With DFT (r2SCAN), we obtain for SrAl4O7 (C2/c) a mean electron effective mass of 0.44 electron masses.
Calculations on gold difluoride (AuF2) (Immm) with r2SCAN+rVV10 yield an elastic constant (C11) of 237 GPa, an elastic constant (C12) of 29.6 GPa, an elastic constant (C13) of 22.9 GPa, an elastic constant (C22) of 39.0 GPa, an elastic constant (C23) of 27.5 GPa and an elastic constant (C33) of 33.9 GPa.
With DFT (r2SCAN), we obtain for YAuZn (Pnma) a formation energy of -0.75 eV per atom.
Calculations on Rh2PtSn4 (C2/m) with DFT (r2SCAN) yield a reflectance (450 nm) of 47 %, a reflectance (550 nm) of 54 %, a reflectance (633 nm) of 57 % and a reflectance (650 nm) of 57 %.